Computed values

Mn3Sn2Al (Cmmm, orthorhombic)
functional: r²SCAN
remark: not the ground state; doubtful: two programs disagree under PBEsol
spin polarisation in the vicinity of the Fermi level: -37.74 %

CaZrCo2 (P4/mmm)
functional: GGA-PBEsol
spin polarisation in the vicinity of the Fermi level: 6.93 %
largest local magnetic moment (spin contribution): 0.292 μB

TiCoGe (P-62m, hexagonal), +3.6% biaxial strain in the (0001) plane, other dimensions held
functional: WC
spin polarisation in the vicinity of the Fermi level: 14.48 %
largest local magnetic moment (spin contribution): 0.420 μB

Ti3Rh2Ag (P4/mmm, tetragonal)
functional: rev-vdW-DF2
spin polarisation in the vicinity of the Fermi level: 3.32 %
largest local magnetic moment (spin contribution): 0.353 μB

Na2TiCrS4 (P2/m, monoclinic)
functional: optB88-vdW
spin polarisation in the vicinity of the Fermi level: 77.57 %
largest local magnetic moment (spin contribution): 3.067 μB

V2Ag3Au5 (Amm2)
functional: GGA-PBEsol
spin polarisation in the vicinity of the Fermi level: 10.98 %

V2Zn5Fe (C222, orthorhombic)
functional: r²SCAN
spin polarisation in the vicinity of the Fermi level: 39.41 %

Sc3CoIn2 (P4/mmm), +2.4% biaxial strain in the (110) plane
functional: BEEF-vdW
remark: doubtful
spin polarisation in the vicinity of the Fermi level: -8.81 %
E_strain: 9.666 meV per atom

Tl2VF6 (Fm-3m, cubic), +0.8% uniaxial strain along [111]
functional: GGA-PBEsol
spin polarisation in the vicinity of the Fermi level: 100 %
largest local magnetic moment (spin contribution): 0.832 μB
E_strain: 0.058 meV per atom
uniaxial stress σ (positive in tension): 0.132 GPa

CoPt8 (I4/mmm, tetragonal), at 10 GPa
functional: GGA-PBEsol
spin polarisation in the vicinity of the Fermi level: -33.16 %
largest local magnetic moment (spin contribution): 2.067 μB

Ni5Ag3 (Cmmm), on the lattice of Pd5Ag3
functional: AM05
spin polarisation in the vicinity of the Fermi level: -78.26 %
largest local magnetic moment (spin contribution): 0.656 μB

Co2Ge (Fm-3m)
functional: GGA-PBEsol
remark: doubtful
spin polarisation in the vicinity of the Fermi level: -25.39 %
largest local magnetic moment (spin contribution): 0.248 μB